Simulation summary

formula & symmetry & system & observed & method & remark & result \\
\hline
CdMn₂ZrO₆ & R3, rhombohedral & - & - & HSE & - & max. atomic spin moment m_s 4.321 Bohr magnetons \\
DyFe₂O₆ & P3̄1m, trigonal & - & - & GGA-PBEsol & - & max. atomic spin moment m_s 4.881 Bohr magnetons \\
MnTiF₆ & Fm3̄m, cubic & - & - & LAK & - & max. atomic spin moment m_s 4.614 Bohr magnetons \\
MnPtCl6 & R-3 & - & - & r²SCAN & doubtful: two programs disagree under PBEsol & max. atomic spin moment m_s 4.466 Bohr magnetons \\
Cs₂NiF₅ & P4/mmm, tetragonal & -3.6% uniaxial strain along [001] & - & AM05+U & - & max. atomic spin moment m_s 2.293 Bohr magnetons \\
VInSbF₆ & P3, trigonal & -1% biaxial strain in the (0001) plane & - & SCAN+rVV10 & - & max. atomic spin moment m_s 2.654 Bohr magnetons \\
HfV₂PtS₈ & C2/m, monoclinic & - & - & HSE & - & max. atomic spin moment m_s 1.063 Bohr magnetons \\
CrCl₃ & R3̄c, rhombohedral & on the lattice of MoCl3 & unstrained CrCl3 (vacancy-ordered CdCl2 type): ordered moment 3 μB (for Cr) & LDA+U+SOC & - & max. atomic spin moment m_s 3.051 Bohr magnetons; magnitude of the largest atomic orbital magnetic moment 0.037 Bohr magnetons \\